DFT results

| crystal | case | theory | shortest S(adsorbate)-Mo(surface) bond length [Å] |
|---|---|---|---|
| atomic S adsorbed on bare Mo(110) | coverage 0.89 per nm² | r²SCAN+rVV10 | 2.38 |